Simulation summary

r2SCAN+rVV10 gives antipolar orthorhombic (Pbca) ZrO2 with Y on 6.25% of the cation sites and Nb on 6.25% of the cation sites (clamped to the polar phase's (001) plane at +2% biaxial strain, in its own lowest orientation, one quasi-random Zr28Y2Nb2O64 cell) a volume per cation site of 34.48 Å³ and a mean in-plane stress (positive if tensile) of 7.3 GPa.
PBEsol ΔSCF on r2SCAN+rVV10 geometries predicts that an O atom (bonded to C and Si; one of 3 alike) of intact adsorbed (3-aminopropyl)triethoxysilane on SiO2 (amorphous, 4.1 surface F per nm²) (adsorbed at an areal density of 0.69/nm²) (remark: its lab check passed, but had no case like this; one small patch, and a learned potential made the glass; the surface is metastable, as it has a lower form) has a core-level O 1s binding energy (from the vacuum level of the adsorbate-free surface, calibrated to one measured line) of 538.03 eV and a core-level O 1s binding-energy shift (relative to the substrate's own line) of -0.74 eV.
HSE06-D3(BJ)//r2SCAN+rVV10 with a CCSD(T) cluster correction gives the etch step (*Ge)2(*GeH)Ge• + HCl(g) → (*Ge)2(*GeH)GeCl + H(g) (the dangling bond taking Cl from HCl) on Ge(100)-(2×1), with one H on each dimer atom (1.28 nm² cell) (remark: not checked against measurements) an adsorption energy before reaction (negative if bound) of -0.21 eV, a reaction energy (from the separated reactants to the separated products) of 0.81 eV, a reaction energy (from the separated reactants to the adsorbed products, before desorption) of 0.84 eV and a desorption energy of the gaseous product of -0.04 eV.
r2SCAN on r2SCAN+rVV10 geometries predicts that a free-standing (101) film of 6 cation layers cut from tetragonal (P42/nmc) HfO2 (indexed on a 3.6 × 3.6 × 5.2 Å cell, with 2 H2O taken up on each face, doped with 2 Y for Hf and 1 O vacancy per 45 Å² cell, dopants in the outermost cation layer at the face with the lower vacuum level before doping) (remark: the same calculation in r2SCAN+rVV10 missed its lab check; includes the doped film's leaving its phase; the doped film is only metastable with the dopants in the middle) has a segregation energy from the film's middle (negative if favorable) of -0.424 eV per Y.
DFT (r2SCAN) predicts that diffusion of the Ni self-interstitial along the coincidence interface of Pnma NiSi(010) with Ta-terminated WC-type TaN(0001) (surface cell ratio 5:19, misorientation 7.4°, ε1 = 3.5% and ε2 = -3% in TaN) (remark: this method missed its lab check; an idealized interface; the defect's lowest form includes an antisite, and might come apart; a path might leave an antisite behind) has a migration barrier (along [100]) of 1.85 eV, a migration barrier (along [00-1]) of 1.85 eV, a migration barrier in the easiest direction minus the bulk's of -0.21 eV and a migration barrier in the easiest direction minus the bulk's, plus the segregation energy of -1.48 eV.
r2SCAN+rVV10//rev-vdW-DF2 predicts that the dissociation of adsorbed MoOCl4 into adsorbed MoOCl3 and Cl on the O-covered, Si-terminated Mo3Si(110) surface (14.8 O nm⁻²) (slab cell with a surface area of 1.35 nm²) (remark: the same calculation in rev-vdW-DF2 missed its lab check on clean surfaces' barriers; the layer has a lower arrangement that the search missed; the surface itself rearranges; the layer rearranges into a higher form than its reference, and a lower one may exist; any barrier to entering the layer is left out) has an energy of the transition state relative to the gas-phase reactant of -0.60 eV.
r2SCAN ΔSCF on r2SCAN+rVV10 geometries predicts that a C atom (in C2H6N; bonded to 3 H and N; one of 2 alike) of the adsorbed product of the step Ta(NMe2)5 → Ta(NMe2)4* + NMe2* on uncovered (111) face of iridium (adsorbed at an areal density of 0.98/nm²) (remark: not checked against measurements; the product may have lower forms) has a core-level C 1s binding-energy shift (relative to C bonded to 3 H and N in gaseous Ta(NMe2)5, after adding the adsorbate-free surface's work function) of -0.20 eV, an initial-state part of the C 1s shift (relative to C bonded to 3 H and N in gaseous Ta(NMe2)5, after adding the adsorbate-free surface's work function) of 2.10 eV and a final-state (screening) part of the C 1s shift (relative to C bonded to 3 H and N in gaseous Ta(NMe2)5, after adding the adsorbate-free surface's work function) of -2.30 eV.
binary-encounter-Bethe (BEB) theory on G0W0 levels//ωB97X-D3(BJ) predicts that gaseous Mo(MeCp)2 (name: bis(methylcyclopentadienyl)molybdenum) (remark: not checked against measurements) has an electron-impact ionization rate coefficient (Maxwellian electrons, kT = 2 eV) of 3.7e-15 m³/s, an electron-impact ionization rate coefficient (Maxwellian electrons, kT = 3 eV) of 1.7e-14 m³/s, an electron-impact ionization rate coefficient (Maxwellian electrons, kT = 5 eV) of 7.8e-14 m³/s and an electron-impact ionization rate coefficient (Maxwellian electrons, kT = 10 eV) of 3.2e-13 m³/s.
HSE06 on r2SCAN+rVV10 geometries predicts that a freestanding (100)-oriented cubic fluorite CeO2 (Fm-3m) film 6 cation layers thick (double-sided HCl adsorption, 1 per side per 29 Å² cell) (remark: not checked against measurements) has a surface energy (mean of both faces, relative to the crystal and free HCl at 0 K) of 0.5 J/m2, an energy relative to the bulk cubic (fluorite, Fm-3m) phase and free HCl at 0 K of 160.1 meV per cation and an energy change from the bare film (per HCl taken up, negative if favorable) of -1.856 eV.
r2SCAN+rVV10 predicts that a shorted capacitor of wurtzite Zn0.67Mg0.33O (0001) between Ir-ended IrAl(001) electrodes (8 cation planes thick, ordered alloy with zigzag chains of the rarer cation, CsCl-type IrAl strained to fit the film, abrupt single-domain model, planes counted from the interface that the polarization points away from) (remark: not checked against measurements; the electrode is strained by up to 6.2%) has a mean cation Bader charge in cation plane 7 of 1.41 e and a mean cation Bader charge in cation plane 8 of 1.27 e.
r2SCAN+rVV10 gives Ti(OiPr)4 adsorbed on amorphous Al2O3 with 7.2 F per nm² (adsorbed as the whole molecule, 0.45 per square nanometre) (remark: one small patch, and a learned potential made the glass; the surface is metastable, as it has a lower form; a bond of the surface opens) a shortest bond from adsorbate Ti to surface O of 2.15 Å, a shortest bond from adsorbate Ti to surface F of 2.14 Å, a shortest bond from adsorbate O to surface Al of 1.79 Å, a largest change in Ti-O bond length on adsorption of 0.291 Å, a largest change in C-O bond length on adsorption of 0.063 Å and a largest change in C-C bond length on adsorption of -0.012 Å.
rev-vdW-DF2 gives out-diffusion of nitrogen at the (100) face of tungsten (1.2 nitrogen atoms per square nanometer, reaching the best surface site from the best buried site no deeper than 2.15 Å) (remark: this method missed its lab check) an overall barrier (without zero-point energy) of 2.07 eV, a zero-point correction to the barrier of -0.02 eV and a rate prefactor (300 °C) of 6.4e+12 s⁻¹.
r2SCAN-D4/SMD//B3LYP-D4 with no outer waters gives the aqueous conversion of [Mn(H2PO4)(H2O)5]²⁺ (octahedral, quintet, ligand bound by 1 phosphoryl O, protonated at phosphoryl O ×2) to [Mn(H3PO4)(OH)(H2O)4]²⁺ (octahedral, quintet, ligand bound by 1 phosphoryl O, protonated at phosphoryl O ×3) (balanced by liquid water; ligand, in any protonation state: phosphate) (remark: not checked against measurements) a standard Gibbs energy change at 25 °C of 0.2 kJ/mol.
hybrid DFT (HSE06) gives C on Si's site near the interface of nitrided SiO2 on 4H-SiC(11-20) (3.7 Å into the 4H-SiC from interface 1, at a site bonded to 4 C) (remark: one site in one model; this method missed its lab check) an isotropic C-13 hyperfine coupling of the atom with the most spin (charge state -1) of 127.5 MHz.
rev-vdW-DF2 gives Rh(acac)(cod) adsorbed on Rh(111) precovered with 11.4 Al per nm² (1.57 nm² cell, acac: acetylacetonate, cod: 1,5-cyclooctadiene) (remark: a bond is so stretched that an adsorbate may be little more than its pieces; the layer has a lower arrangement that the search missed; the search may have missed a lower arrangement of the layer) a net Bader charge on the adsorbate of -3.59 e, a work function change on adsorption of -0.83 eV and a highest harmonic wavenumber of the adsorbate of 3048 cm-1.
optB88-vdW//rev-vdW-DF2 predicts that Al(CH3CH(CH2)CH3)Cl(ads) → AlCl(ads) + CH3CH(CH2)CH3(ads) on D0₂₃ ZrAl3(110) (Al-terminated) (remark: this method puts whole depositions too far uphill) has a reaction energy (each species adsorbed separately) of 0.43 eV.
rev-vdW-DF2 gives the reaction C2H2* → 2 CH* on Al-terminated θ-CuAl2(001) precovered with 5.5 N per nm² (1.46 nm² cell) (remark: this method missed its lab check on clean surfaces' barriers; the surface itself rearranges; the layer rearranges into a higher form than its reference, and a lower one may exist; an adsorbed state may be short-lived; the barrier may be too high, as the path starts above the reactants' lowest state) an activation barrier from the adsorbed reactant of 1.05 eV.
RPBE on r2SCAN geometries predicts that Mg on Nb's site in NbB2 (P6/mmm) (remark: not checked against measurements) has a solution energy (against bulk Mg and bulk Nb) of 1.00 eV.
PBEsol on HSE06 geometries predicts that a Si-vacancy complex (V_C–Si_C) in cubic diamond (C) (charge 0, spin 1, about D3d symmetry, nucleus: Si with 6 C at 1.98 to 1.99 Å, part of the defect, 1.98 Å from the atom with the most spin) (remark: the isotropic part lacks core polarization) has an isotropic ²⁹Si hyperfine coupling a of 37.1 MHz and an axial ²⁹Si hyperfine coupling b (A∥ = a + 2b) of -0.88 MHz.
r2SCAN+rVV10 gives the reaction Se-Se + H2S → Se-SH + H-Se of one molecule with one Se-Se bond in glassy GeSe2 (at one 2.35 Å bond picked as typical, with the attacked Se bonded to 1 Se and 1 Ge, and the leaving Se to 1 Se and 1 Ge at an angle of 94° to the bond, with the molecule beside it, before it reacts) (remark: a learned potential made the glass) a distance from the attacked Se to the leaving Se of 2.35 Å, a distance from the attacked Se to the molecule's S of 3.62 Å, a distance from the molecule's S to the transferred H of 1.35 Å and a distance from the leaving Se to the transferred H of 3.64 Å.
HSE06-D3(BJ)//r2SCAN+rVV10 gives the etch step *InF2 + HF(g) → *InF2-F + H (on 1 O), where F is shared with In and In (HF splitting its H-F bond; once the site has reacted with 2 HF) on bare bixbyite In2O3(111) (1.78 nm² cell) (remark: not checked against measurements; a lower path may exist) an activation barrier (from the adsorbed state) of 1.55 eV, a transition-state energy (relative to the separated reactants) of 0.34 eV and a reverse barrier of 0.33 eV.
HSE06+D3(BJ) gives interstitial H near the interface of h-BN on monolayer WSe2 (0.5 Å into the monolayer WSe2 from interface 2, bonded to 1 N at charge +1, bonded to 1 B at charge -1, Fermi level at the VBM of monolayer WSe2, against H2 molecules) (remark: one site in one model; includes a wider rearrangement of the stack; not converged with the cell's size; not checked against measurements) a formation energy (charge +1) of 0.38 eV.
r2SCAN+rVV10 predicts that initially bare NiSi(010), in the setting Pnma, whose b is the shortest axis, after adsorbing 14.2 N per nm² (1.13 nm² cell) (remark: a rebuilt layer, which a real surface needn't reach; the starting surface has a lower form) has a mean Bader charge before the modification (surface Si bonded to 3 N of the added atoms) of 0.37 e, a mean Bader charge after the modification (surface Si bonded to 3 N of the added atoms) of 2.62 e, a mean length of the intact back bonds to Ni before the modification (surface Si bonded to 3 N of the added atoms) of 2.371 Å and a mean length of the intact back bonds to Ni after the modification (surface Si bonded to 3 N of the added atoms) of 2.414 Å.
r2SCAN with semicore states predicts that an O atom (bonded to 1 In, 2 Ga and 1 Zn at 1.93 to 2.30 Å) in amorphous multicomponent oxide with In, Ga and Zn cations in a mole ratio of 1:2:1 (no defects, quench #7) (remark: such values missed their lab check; a learned potential made the glass) has a quadrupole coupling C_Q of ¹⁷O of 1.08 MHz.
PBEsol on HSE06 geometries gives Ge replacing Si complexed with Al replacing Si (Ge_Si–Al_Si) in 4H-SiC (4H polytype, q = 0, S = 1/2, Si(h)–Si(h) sites, near-C1 symmetry) (remark: probably depends on the cell's size) a net spin on all the Al atoms of 0.02 electrons, a net spin on all the C atoms of 0.91 electrons, a net spin on all the Ge atoms of 0.01 electrons and a net spin on all the Si atoms of 0.07 electrons.
DFT (r2SCAN) predicts that a missing F atom complexed with Na replacing Ca (V_F–Na_Ca) in CaF2 (Fm-3m, no. 225) (lowest-energy structure taken separately for each charge) (remark: not checked against measurements) has a lowest principal value of the elastic dipole (positive if it expands the crystal) (charge 0) of -0.8 eV, a middle principal value of the elastic dipole (positive if it expands the crystal) (charge 0) of -0.2 eV and a highest principal value of the elastic dipole (positive if it expands the crystal) (charge 0) of -0.2 eV.
HSE06 at r2SCAN's lattice predicts that Si replacing Ga complexed with S replacing As (Si_Ga–S_As) in GaAs (charge 0, C3v symmetry, local vibrational mode: the 2nd highest of 3, shared by the defect's S and Si, 2-fold degenerate) has a harmonic wavenumber (64-site cell, one k-point) of 329 cm-1.
r2SCAN+rVV10 gives the removal of one surface atom as InBr2(g) on initially bare InP(110), after adsorbing 16.3 Br per nm² (1.47 nm² cell) (remark: not checked against measurements; a lower structure may exist; a rebuilt layer, which a real surface needn't reach; an upper bound) a removal energy (at the easiest site found, with any ligands taken from the surface) of 3.09 eV.
DFT (r2SCAN) gives the recoil ejection of Zr from the surface of bare monoclinic ZrO2(-111) (kick along the outward normal to the Zr atom, which has 6 Zr-O bonds to the surface and lies 0.90 Å below the highest atom, 1.33 nm² cell at 0 K) (remark: on a coarse k-mesh that may miss the band edges) a computed band gap of the slab (before the kick) of 4.16 eV.
r2SCAN+rVV10 with HSE06 band edges gives Mn at an interstitial site (Mn_i) in γ-InSe (at the chemical-potential limit giving the lowest formation energy, Δμ(Mn) = -0.68 eV (elemental reference)) (remark: not converged with the cell's size; a lower state may be missing; not checked against measurements) a formation energy with Fermi level at valence band top (charge +1) of 0.88 eV.
RPBE on r2SCAN geometries predicts that Zn replacing vanadium (Zn_V) in V2N (P-31m, no. 162) (rich limits from the elemental reference phases or the onset of spontaneous vacancy formation, neglecting secondary compound phases) (remark: not checked against measurements) has a solution energy (V-rich, Zn from bulk Zn) of 2.58 eV and a solution energy (N-rich, Zn from bulk Zn) of 1.31 eV.
hybrid DFT (HSE06) gives a Ge atom (bonded to 3 Si at 2.40 to 2.49 Å; 2.1 Å from the defect's centre; 7.8 Å into the Si0.5Ge0.5 from the other interface) at a Si vacancy (charge -1; spin moment 1 μB; 7.7 Å into the Si0.5Ge0.5 from the interface) in a stack of pseudomorphic Si0.5Ge0.5/Si(001) (remark: one small model of the interface) an intrinsic-atomic-orbital (IAO) charge of Ge (ground state) of -0.21 e.